Calculated properties

Within LDA, the calcium nickel oxide CaNi4O8 (space group #166) ((0001) in-plane biaxial strain of +0.5%) is found to have a net moment of 0.1 μB per atom.